Computed values

At the r²SCAN+rVV10 level, a vacuum-separated ZrO2 (-101) slab containing 8 cation layers and constructed from the monoclinic structure (space group P21/c) (with 4 H2O taken up on each face per 35 Å² cell) (remark: not checked against measurements; some molecules are loosely bound and turn easily; sensitive to the arrangement of H) shows an ionisation energy change ΔIE from the bare film (bulk band-edge reference, two-face average) of 0.33 eV.